compound & case & method & bond length d_Ge–N in the product for the bond formed in the reaction [Å] \\
\hline
Ge(100)-(2×1):F with one F per dimer atom & etch step (*Ge)2(*GeF)GeF + NH3(g) → (*Ge)2(*GeF)Ge(NH2) + HF(g) (NH3 replacing F), cell area 1.28 nm² & r2SCAN+rVV10 & 1.82 \\